Computed values

When the recoil ejection of F from the surface of chlorine-terminated silicon (100)-(2×1) with singly capped dimer atoms and 5.1 × 10¹⁴ cm⁻² of fluorine in place of chlorine (kick along the outward normal to the F atom, which has 1 F-Si bond to the surface and lies 0.42 Å below the highest atom, 1.18 nm² cell at 0 K) is calculated with RPBE on r2SCAN geometries (remark: the same calculation in r2SCAN missed its lab check on differences between elements' cohesive energies), the frozen-atom removal energy (to take neutral F far away with every atom frozen) is 5.50 eV.